Calculated properties

NbSbO₅ (No. 9) was studied in r²SCAN, where its magnetic moment per atom equals 0.00 Bohr magnetons per atom. Ba₇In₃O₂ (No. 65) was studied in r²SCAN (remark: the magnetic order is undecided), where its magnetic moment per atom equals 0.05 Bohr magnetons per atom. ScGeTe₄ (No. 2) was studied in HSE06+D3, where its magnetic moment per atom equals 0.00 Bohr magnetons per atom. Within r²SCAN, CaTi₂O₅ (No. 63) is found to have a magnetic moment per atom of 0.00 Bohr magnetons per atom.